Computed values

Calculations on the neutral hydrogen interstitial in Ge2Rh3 (P-3m1, trigonal) (supercell size: 30 atoms) with r²SCAN+SOC yield a DOS near EF (about ±0.4 eV) of 0.257 states/eV per atom.
Calculations on the (11-20) surface plane of Ba2NiZn (R3m, rhombohedral) (film thickness 8.7 Å) with WC yield a work function φ of 1.35 eV.